DFT results

| Compound | Symmetry | System | Functional | Remark | Theoretical energy band gap [eV] | measured |
|---|---|---|---|---|---|---|
| (11-20) Hf2AlN surface | R-3m | thickness t = 9.5 Å | HISS | - | 0.00 | - |
| (11-20) Ru2IrCo surface | P-6m2 | thickness t = 5.3 Å | HSEsol | - | 0.00 | - |
| RuNi4Ga5 | P4/mmm | - | DFT (PBEsol) | - | 0.00 | - |
| H3GaNF3 | Aem2 | - | r2SCAN meta-GGA | - | 6.27 | - |
| (110) Ti2Rh surface | I4/mmm | thickness t = 10.7 Å | HISS | - | 0.00 | bulk Ti2Rh (phase not stated): band gap 0 eV (a metal, no gap) |
| (11-20) Y4SnC2Bi surface | P-6m2 | thickness t = 7.2 Å | HISS | - | 0.00 | - |
| Mn2GeSe4 | I-42m | (101) surface, 10.1 Å film | MGGAC | not the ground state | 1.50 | - |
| (100) BaSr2RhO5 surface | Immm | thickness t = 7.6 Å | HSEsol | - | 1.18 | - |
| WRhNi6 | I4/mmm | - | HISS | - | 0.00 | - |
| (100) ScNi2P2 surface | I4/mmm | thickness t = 3.7 Å | HSE06 hybrid DFT | - | 0.00 | - |
| (110) Sc5Ag4Zn surface | P4/mmm | thickness t = 4.8 Å | HSE06 hybrid DFT | - | 0.00 | - |
| (010) Ga2SSeTe surface | Cm | thickness t = 7.8 Å | DFT (PBEsol) | - | 1.60 | - |
| Yb2Ni4As3P | Amm2 | - | HSE06 hybrid DFT | - | 0.00 | - |
| Ba4CaAg | P4/mmm | (110) surface, 5.8 Å film | HISS | - | 0.00 | - |
| rocksalt NpAs | - | - | DFT-LDA | - | 0.00 | - |
| La2Pd6P | R-3m | - | r2SCAN meta-GGA | - | 0.00 | - |
| CaSc2Pd2 | P4/mbm | - | r²SCAN+SOC | - | 0.00 | - |
| (100) GaAlSb2 surface | Pca2_1 | thickness t = 15.0 Å | optB88-vdW | - | 0.26 | - |
| (110) full-Heusler MnPd2Sn surface | - | thickness t = 6.7 Å | r²SCAN+rVV10 | - | 0.00 | - |
| (10-10) Ti3Ir2Ge3 surface | P-62m | thickness t = 12.2 Å | HSE06 hybrid DFT | - | 0.00 | - |
| (100) InAl2P2Sb surface | I-4m2 | thickness t = 8.2 Å | DFT (PBEsol) | - | 0.72 | - |
| TiRuAgAl | I-4m2 | - | HSEsol | - | 0.00 | - |
| YbNi4P2 | P42/mnm | - | r²SCAN+rVV10 | - | 0.00 | band gap 0 eV (metallic, no gap) |
| Cs2PdH2 | Pnnm | (001) surface, 8.1 Å film | HSE06 hybrid DFT | - | 2.12 | - |